* bare Si0.5Ge0.5(100) in the p(2×2) buckled-dimer reconstruction, S atom (in F3S; bonded to 3 F, and to Ge of the surface) of reacted SF6 (split into F3S (on Ge), F (on Ge) and 2 × F (on Si)), adsorbed at an areal density of 0.82/nm²: r2SCAN+rVV10 (remark: one random arrangement of the alloy; other products may be lower) shortest S–F bond 1.60 Å, d_max(S–F) 1.75 Å, distance from adsorbate S to the bonded surface Ge atom 2.34 Å, height along the surface normal, measured from the adsorbate-free slab's topmost heavy atom 1.5 Å